compound & system & theory & remark & result \\
\hline
non-crystalline In-Zn oxide of metal composition In:Zn = 1:3 & O atom (bonded to 1 In and 3 Zn; 2.88 Å from the defect) at interstitial H (charge -1; as H on metal; nearest metals In at 2.0 Å, In at 2.1 Å, Zn at 2.4 Å, Zn at 2.6 Å and Zn at 2.7 Å) & r2SCAN & not checked against measurements; a learned potential made the glass; usually not the lowest form at this charge; without the cell's charged background, about 0.2 eV higher per unit of positive charge; with the core hole its sign may differ & initial-state O 1s binding energy relative to the average for oxygen in the defect-free film 0.25 eV; initial-state O 1s core-level binding energy shift relative to the same atom in the defect-free structure -0.05 eV \\
amorphous In-Ga-Zn-O (In:Ga:Zn = 1:1:4) & O atom (bonded to 1 Ga and 3 Zn; 2.81 Å from the defect) at interstitial H (charge -1; as H on metal; nearest metals Ga at 1.5 Å, Ga at 2.3 Å, Zn at 2.5 Å, Zn at 3.0 Å and Ga at 3.1 Å) & r2SCAN & not checked against measurements; a learned potential made the glass; usually not the lowest form at this charge; without the cell's charged background, about 0.2 eV higher per unit of positive charge; with the core hole its sign may differ & initial-state O 1s binding energy relative to the average for oxygen in the defect-free film 0.11 eV; initial-state O 1s core-level binding energy shift relative to the same atom in the defect-free structure -0.18 eV \\
low-density a-InGaZnO4 (ρ = 5.53 g/cm³) & O atom (neighbours Zn at 1.98 Å (which has 5 O), Zn at 1.99 Å (4 O), Zn at 2.04 Å (4 O), In at 2.05 Å (5 O)), non-defective cell, melt-quench realization 8 & r2SCAN & not checked against measurements; a learned potential made the glass & initial-state O 1s binding energy relative to the average for oxygen in the defect-free film 0.12 eV \\
amorphous In-Ga-Zn oxide (In:Ga:Zn = 1:3:6) & O atom (bonded to 1 Ga and 2 Zn; 2.94 Å from the defect) at an O vacancy (charge +2; the missing O was bonded to 2 Ga and 2 Zn; nearest metals Zn at 2.4 Å, Ga at 2.4 Å, Zn at 2.5 Å, Ga at 3.0 Å and Zn at 3.1 Å) & r2SCAN & not checked against measurements; a learned potential made the glass; without the cell's charged background, about 0.2 eV higher per unit of positive charge; with the core hole its sign may differ & initial-state O 1s binding energy relative to the average for oxygen in the defect-free film 0.63 eV; initial-state O 1s core-level binding energy shift relative to the same atom in the defect-free structure 0.56 eV \\
non-crystalline In-Ga oxide of metal composition In:Ga = 1:2 & O atom (bonded to 3 In; to 3 In and 1 Ga without the defect; 3.22 Å from the defect) at interstitial H (charge -1; as a hydroxyl; nearest metals Ga at 2.5 Å, In at 2.6 Å, Ga at 2.7 Å, In at 2.7 Å and In at 3.5 Å) & r2SCAN & not checked against measurements; a learned potential made the glass; metals trap two of the electrons, and in HSE06 such forms are almost never as stable as charge +1; includes a lasting rearrangement of the glass; without the cell's charged background, about 0.2 eV higher per unit of positive charge; with the core hole its sign may differ & initial-state O 1s binding energy relative to the average for oxygen in the defect-free film -0.24 eV; initial-state O 1s core-level binding energy shift relative to the same atom in the defect-free structure -0.42 eV \\
amorphous In-Ga-Zn oxide (In:Ga:Zn = 1:2:1) & O atom (bonded to 2 In and 1 Zn; 3.05 Å from the defect) at an O vacancy (charge +2; the missing O was bonded to 1 Ga and 3 Zn; nearest metals Zn at 2.2 Å, Zn at 2.4 Å, Ga at 2.7 Å, Zn at 2.9 Å and In at 3.5 Å) & r2SCAN & not checked against measurements; a learned potential made the glass; without the cell's charged background, about 0.2 eV higher per unit of positive charge; with the core hole its sign may differ & initial-state O 1s binding energy relative to the average for oxygen in the defect-free film 0.38 eV; initial-state O 1s core-level binding energy shift relative to the same atom in the defect-free structure 0.42 eV \\
amorphous In-Ga-Zn-O (In:Ga:Zn = 2:1:1) & O atom (bonded to 1 Ga and 2 Zn; 3.48 Å from the defect) at interstitial H (charge +1; as a hydroxyl; nearest metals Zn at 2.4 Å, Ga at 2.5 Å, In at 2.7 Å, Zn at 2.8 Å and Ga at 3.1 Å) & r2SCAN & not checked against measurements; a learned potential made the glass; without the cell's charged background, about 0.2 eV higher per unit of positive charge; with the core hole its sign may differ & initial-state O 1s binding energy relative to the average for oxygen in the defect-free film -0.03 eV; initial-state O 1s core-level binding energy shift relative to the same atom in the defect-free structure 0.30 eV \\
amorphous In-Ga-Zn-O (In:Ga:Zn = 4:1:1) & O atom (bonded to 1 In, 1 Ga and 2 Zn; 3.67 Å from the defect) at interstitial H (charge -1; as a hydroxyl; nearest metals In at 2.6 Å, In at 2.6 Å, Zn at 2.7 Å, In at 2.8 Å and In at 2.8 Å) & r2SCAN & not checked against measurements; a learned potential made the glass; metals trap two of the electrons, and in HSE06 such forms are almost never as stable as charge +1; without the cell's charged background, about 0.2 eV higher per unit of positive charge; with the core hole its sign may differ & initial-state O 1s binding energy relative to the average for oxygen in the defect-free film -0.12 eV; initial-state O 1s core-level binding energy shift relative to the same atom in the defect-free structure -0.07 eV \\
Ga2O3 in the amorphous state & O atom (neighbours Ga at 1.84 Å (which has 4 O), Ga at 1.87 Å (4 O), Ga at 2.08 Å (5 O); 3.33 Å from the defect) at an O vacancy (charge +2; the missing O was bonded to 3 Ga; nearest metals Ga at 2.2 Å, Ga at 2.3 Å, Ga at 2.7 Å, Ga at 3.3 Å and Ga at 3.8 Å) & r2SCAN & not checked against measurements; a learned potential made the glass; without the cell's charged background, about 0.2 eV higher per unit of positive charge; with the core hole its sign may differ & initial-state O 1s binding energy relative to the average for oxygen in the defect-free film 0.30 eV; initial-state O 1s core-level binding energy shift relative to the same atom in the defect-free structure 1.02 eV \\
amorphous In-Ga-Zn-O (In:Ga:Zn = 3:1:2) & O atom (bonded to 2 In and 1 Ga; 2.40 Å from the defect) at interstitial H (charge +1; as a hydroxyl; nearest metals Zn at 2.5 Å, In at 2.7 Å, Ga at 2.8 Å, Ga at 3.0 Å and In at 3.1 Å) & r2SCAN & not checked against measurements; a learned potential made the glass; the structure isn't a minimum in HSE06; without the cell's charged background, about 0.2 eV higher per unit of positive charge; with the core hole its sign may differ & initial-state O 1s binding energy relative to the average for oxygen in the defect-free film 0.02 eV; initial-state O 1s core-level binding energy shift relative to the same atom in the defect-free structure 0.08 eV \\
amorphous In-Ga oxide (In:Ga = 1:1) & O atom (bonded to 1 In and 3 Ga; 3.99 Å from the defect) at interstitial H (charge +1; as a hydroxyl; nearest metals Ga at 2.4 Å, In at 2.7 Å, Ga at 2.8 Å, In at 2.9 Å and In at 3.1 Å) & r2SCAN & not checked against measurements; a learned potential made the glass; includes a lasting rearrangement of the glass; without the cell's charged background, about 0.2 eV higher per unit of positive charge; with the core hole its sign may differ & initial-state O 1s binding energy relative to the average for oxygen in the defect-free film 0.07 eV; initial-state O 1s core-level binding energy shift relative to the same atom in the defect-free structure -0.02 eV \\
SiO2 layer on the (111) surface of silicon & model's only O atom bonded to one H and one Si in the amorphous SiO2 in a stack & PBEsol on HSE06 geometries & atoms' shifts narrowly missed their lab check; one small model of the interface & O 1s binding energy shift without final-state screening, with zero at the mean line inside the amorphous SiO2 film 0.03 eV \\